DFT results

r2SCAN+rVV10 gives molybdenum disilicide (001) [I4/mmm] on top of gallium fluoride (01-12) [R-3c] a closest atomic contact across the interface of 1.71 angstrom and an interface dipole (ID) of -2.36 eV.
r2SCAN+rVV10 predicts that aluminum (111) [Fm-3m] on top of carbon (110) [Fd-3m], coincidence cell 3 has a closest atomic contact across the interface of 1.95 angstrom.
r2SCAN+rVV10 predicts that dimolybdenum carbide (101) [Pbcn] on top of lithium hexafluorozirconate (10-11) [P-31m] has a closest atomic contact across the interface of 2.17 angstrom and an interface dipole (ID) of 0.326 eV.
r2SCAN+rVV10 gives tin (100) [I4$_1$/amd] on top of strontium sulfide (100) [Fm-3m] a closest atomic contact across the interface of 2.75 angstrom and an interface dipole (ID) of 0.885 eV.